| formula | symmetry | case | theory | remark | result |
|---|---|---|---|---|---|
| silicon-rich hydrogenated amorphous silicon nitride (SiN:H) with 13% H (modelled as Si52N56H16) | - | reaction Si-N + HBr → Si-Br + H-N of one molecule with one Si-N bond, at one 1.78 Å bond picked for a low transition state, with the attacked Si bonded to 3 N and 1 Si, and the leaving N to 3 Si at angles of 103° and 113° to the bond | r2SCAN+rVV10 | the glass is a bond-switching model | change in zero-point energy on forming the prereaction complex from the gas-phase molecule and the empty glass 0.04 eV |
| Al–Gd co-doped polar o-phase HfO2 (Pca2_1) with Al on 6.25% and Gd on 6.25% of cation sites, compensated by vacancies on 3.12% of O sites | - | stress-free, one quasi-random Hf28Al2Gd2O62 cell | r2SCAN+rVV10 | the polar phase is strongly distorted | average volume per cation 33.22 Å3; average polar anion displacement relative to the fluorite structure 0.149 Å |
| zinc-blende InP | F-43m | C on P's site next to P on In's site, charge +1, C3v symmetry, local vibrational mode: the 5th highest of 8 found about its light atoms, mostly of atoms other than the defect's P and C, in a phonon gap | DFT-r2SCAN | further local modes may be missing | fraction of the mode's kinetic energy on one P atom 2.33 Å from the defect P (largest among 3 such atoms) 0.30; E_kin(atom)/E_kin(mode) for P at 2.33 Å from the defect P (rank 2 of 3 such atoms, largest share first) 0.29; proportion of the mode's vibrational kinetic energy localized on one P neighbor 2.33 Å from the P of the defect (3rd highest of 3 such neighbors) 0.28 |
| niobium (Nb) | Im-3m | unsupported 0.7-nm-thick nanosheet with (110) faces, made, 3 atomic layers, with 6.4 F atoms/nm² adsorbed in an ordered layer on the top face | RPBE on rescaled r2SCAN geometries | this method missed its lab check on elements' work functions | mean work function φ (upper and lower surfaces) 4.27 eV |